hexagonal Bi2MoZr6 (space group P-62m) by PBEsol with the coupling to phonons → electronic specific heat coefficient γ 19.38 mJ/(mol K²)
ReAl (space group P4/nmm) by PBEsol with the coupling to phonons → electronic specific heat coefficient γ 0.86 mJ/(mol K²)
hexagonal Al2CaGe2Sr (space group P-6m2) by PBEsol with the coupling to phonons → electronic specific heat coefficient γ 5.76 mJ/(mol K²)
BaGe2 (space group P-3m1) by PBEsol with the coupling to phonons → electronic specific heat coefficient γ 1.24 mJ/(mol K²)